DFT results

Ag3 Te2 (space group P4̄2₁m, no. 113) by r2SCAN+rVV10 => states at the Fermi level 0.74 per eV per atom
Sc2MnRh9 (space group P4/mmm) by r2SCAN => states at the Fermi level 0.78 per eV per atom
Rh3 Si7 Y1 (space group R3̄c, no. 167) by r2SCAN => states at the Fermi level 0.12 per eV per atom
V12FePt3 (space group Pmmm) by r2SCAN => states at the Fermi level 0.85 per eV per atom
Ba6InN (space group C2/m) by r2SCAN+rVV10 => states at the Fermi level 0.55 per eV per atom
Mn9 Nb2 Sc1 (space group C2/m, no. 12) by r2SCAN => states at the Fermi level 0.63 per eV per atom
TiNiRhAu (space group Pmmm) by r2SCAN => states at the Fermi level 0.15 per eV per atom
Ba2Pd2Cu (space group C2/c) by r2SCAN => states at the Fermi level 0.38 per eV per atom